r2SCAN+rVV10 run on α-cristobalite SiO2(101) surface with 4.9 single silanol groups per nm², band of the rock of CH3 bonded to O (6 modes per cell) at the reacting site after the step O-H* + Si(nPr)(OMe)3 → O-Si(OMe)3* + C3H8, 1.6 nm² cell (remark: not checked against measurements; the product may have lower forms) finished: absolute IR intensity A per cell (E-field perpendicular to the surface) = 9.0 km/mol